Computed values

## Ag$_3$AuBa$_4$ (#6)
DFT (r2SCAN) results
elastic modulus c$_{11}$: 35.6 GPa
elastic modulus c$_{12}$: 19.9 GPa
elastic modulus c$_{13}$: 16.8 GPa
elastic modulus c$_{22}$: 44.3 GPa
elastic modulus c$_{23}$: 21.8 GPa
elastic modulus c$_{33}$: 40.2 GPa

## CeLiSe$_4$U$_2$ (#10)
DFT (r2SCAN) results
shortest Li–Se bond length: 2.88 angstrom
shortest U–Se bond length: 2.93 angstrom
shortest Ce–Se bond length: 2.97 angstrom

## CuS$_4$V$_2$ (#216)
DFT (r2SCAN) results
site-averaged V spin moment (incl. induced contributions): 1.5 μ_B

## CaLa2GaO (P4/mmm)
DFT (r2SCAN) results
principal EFG component V$_{zz}$ at the O site: 1.17 ×10²¹ V/m²
(V$_{xx}$ − V$_{yy}$)/V$_{zz}$ at the O site: 0.00
modulus of the oxygen nuclear quadrupole coupling e²Qq/h: 0.724 MHz
highest zero-field quadrupole resonance frequency of the O nuclei: 0.217 MHz